Task: estimate the r2SCAN+SOC result for HfWN₂ (space group P-6m2).
Answer: D(E) averaged from about 0.4 eV below to about 0.4 eV above EF 0.394 states/eV per atom

Task: estimate the r2SCAN+D3(BJ) result for TiMo₃S₂Se₆ (space group P3m1) (-3% (0001) biaxial strain).
Answer: D(E) averaged from about 0.4 eV below to about 0.4 eV above EF 0.154 states/eV per atom, elastic strain energy 27.05 meV atom⁻¹ and average in-plane normal stress (+ tensile, − compressive) -7.440 GPa

Q: What does r2SCAN give for La₂Pd₄PtAu₃Ag₂ (space group Pm)?
A: The D(E) averaged from about 0.4 eV below to about 0.4 eV above EF is 0.308 states/eV per atom, the ω_max(Γ) of the simulation cell is 243.1 cm-1 and the energy of mixing ΔE_mix (reference states: LaPd₂Pt₂Ag and LaPd₂Au₂Ag, both in space group Imm2) is -7.620 meV atom⁻¹.

Q: What does HISS give for Ir₃Ge (space group I4/mcm)?
A: The D(E) averaged from about 0.4 eV below to about 0.4 eV above EF is 0.368 states/eV per atom and the ω_max(Γ) of the simulation cell is 300.6 cm-1.

Q: What does PBEsol+D3(BJ) give for CdInGa4 (space group I-4m2)?
A: The D(E) averaged from about 0.4 eV below to about 0.4 eV above EF is 0.382 states/eV per atom.

Task: estimate the PBEsol+SOC result for Ti₂Ge₂O₇ (space group C2/m).
Answer: D(E) averaged from about 0.4 eV below to about 0.4 eV above EF 0.419 states/eV per atom, maximum spin magnetic moment on a single atom 0.225 Bohr magnetons and maximum absolute m_orb over all atomic sites 0.003 Bohr magnetons

Q: What does r2SCAN give for Cd₃SeTe₂ (space group C2/c)?
A: The D(E) averaged from about 0.4 eV below to about 0.4 eV above EF is 0.247 states/eV per atom.

Q: What does r2SCAN give for HfZr₂C (space group C2/c)?
A: The D(E) averaged from about 0.4 eV below to about 0.4 eV above EF is 0.782 states/eV per atom, the ω_max(Γ) of the simulation cell is 569.1 cm-1 and the energy of mixing ΔE_mix (reference states: Zr₃C and Hf₃C, both in space group Immm) is 9.553 meV atom⁻¹.

Q: What does LDA give for GeSn2Si (space group Cm)?
A: The D(E) averaged from about 0.4 eV below to about 0.4 eV above EF is 0.130 states/eV per atom.

Task: estimate the vdW-DF2 result for WVN₂ (space group P-6).
Answer: D(E) averaged from about 0.4 eV below to about 0.4 eV above EF 0.579 states/eV per atom

Q: What does WC give for MgSn₂O₃ (space group Pmm2) (same cell size and shape as MgZn₂O₃)?
A: The D(E) averaged from about 0.4 eV below to about 0.4 eV above EF is 0.194 states/eV per atom.

Task: estimate the r2SCAN result for MoWRh₆ (space group P-6m2).
Answer: D(E) averaged from about 0.4 eV below to about 0.4 eV above EF 0.736 states/eV per atom, ω_max(Γ) of the simulation cell 245.7 cm-1 and energy of mixing ΔE_mix (reference states: WRh₃ and MoRh₃, both in space group P63/mmc) -0.614 meV atom⁻¹

Task: estimate the r2SCAN+SOC result for Sc₃Ru₂Au (space group P4/mmm).
Answer: D(E) averaged from about 0.4 eV below to about 0.4 eV above EF 0.389 states/eV per atom

Task: estimate the HSE06+D3(BJ) result for V₂TeSe₃ (space group P-3m1).
Answer: D(E) averaged from about 0.4 eV below to about 0.4 eV above EF 0.225 states/eV per atom, DOS spin polarization near EF 34.73 % and maximum spin magnetic moment on a single atom 1.593 Bohr magnetons

Q: What does PBEsol give for Y₂Sc₂As₃S (space group Cmmm)?
A: The D(E) averaged from about 0.4 eV below to about 0.4 eV above EF is 0.261 states/eV per atom, the G_Hill is 59.13 GPa, the modulus of elasticity (Hill average) is 145.0 GPa, the ω_max(Γ) of the simulation cell is 312.9 cm-1, the energy of mixing ΔE_mix (reference states: Sc₄As₃S and Y₄As₃S, both in space group Cmmm) is 53.99 meV atom⁻¹ and the isotropic Poisson ratio (VRH) is 0.226.

Task: estimate the PBEsol result for Ti₅NbAl₂C₄ (space group P3m1).
Answer: D(E) averaged from about 0.4 eV below to about 0.4 eV above EF 0.333 states/eV per atom, G_Hill 135.5 GPa, modulus of elasticity (Hill average) 322.6 GPa, C11 368.8 GPa, C12 80.81 GPa and C13 90.16 GPa

Task: estimate the TPSS result for HfMnGe (space group P-62m).
Answer: D(E) averaged from about 0.4 eV below to about 0.4 eV above EF 0.570 states/eV per atom, DOS spin polarization near EF 0.79 % and maximum spin magnetic moment on a single atom 2.881 Bohr magnetons

Q: What does AM05 give for TaNbCo₆Al₄ (space group I4/mmm) (-0.75% (001) biaxial strain)?
A: The D(E) averaged from about 0.4 eV below to about 0.4 eV above EF is 0.579 states/eV per atom.

Q: What does HSE06 give for Ta₆Zn₂AlIn₃ (space group I4mm)?
A: The D(E) averaged from about 0.4 eV below to about 0.4 eV above EF is 0.310 states/eV per atom.

Task: estimate the HSEsol result for BaSr₂ZrAl₂O₉ (space group P-3m1).
Answer: D(E) averaged from about 0.4 eV below to about 0.4 eV above EF 0.450 states/eV per atom and ω_max(Γ) of the simulation cell 802.6 cm-1

Task: estimate the vdW-DF-C09 result for LaCuAuGe₂ (space group F222).
Answer: D(E) averaged from about 0.4 eV below to about 0.4 eV above EF 0.271 states/eV per atom

Task: estimate the HSE12s result for Pt₂CuB (space group Imma).
Answer: D(E) averaged from about 0.4 eV below to about 0.4 eV above EF 0.258 states/eV per atom

Task: estimate the SG4 result for Ba₂Zn₂GePb (space group Amm2).
Answer: D(E) averaged from about 0.4 eV below to about 0.4 eV above EF 0.415 states/eV per atom

Task: estimate the r2SCAN result for Ta₂Ni₄AlGe₅ (space group I4/mmm).
Answer: D(E) averaged from about 0.4 eV below to about 0.4 eV above EF 0.471 states/eV per atom and ω_max(Γ) of the simulation cell 300.4 cm-1